Calculated properties

Compound & Symmetry & Functional & net magnetization [Bohr magnetons per atom] \\
\hline
MnBaAs & P4/nmm, tetragonal & DFT (PBEsol) & 0.61 \\